Task: estimate the r2SCANh result for the barium palladium selenide Ba₂PdSe in R3̄m.
Answer: mean atomic volume 35.8 A^3/atom

Q: What does r²SCAN give for wurtzite-derived Mg₂SbN₃?
A: The mean atomic volume is 13.5 A^3/atom.

Task: estimate the r²SCAN result for RhNaSi₂O₆ in C2/c.
Answer: net magnetization 0.00 μB/atom

Task: estimate the r2SCAN+U result for the silver manganese gold fluoride Ag₆Mn₅AuF₃₆ in P1̄.
Answer: density 4.79 g/cc and E_hull (compound itself excluded from the hull) 9 meV/atom